Simulation summary

formula  functional  remark  dissociation energy at 0 K [eV]
gas-phase dissociation RuEt(CO)2⁻ → Ru(CO)2⁻ + C2H5  ωB97M-V//ωB97X-D3(BJ)  not checked against measurements; unsure, as CCSD(T) disagrees  2.95
I⁻ formation from gas-phase BaI⁻ by Ba atom loss  ωB97M-V//ωB97X-D3(BJ)  not checked against measurements  1.27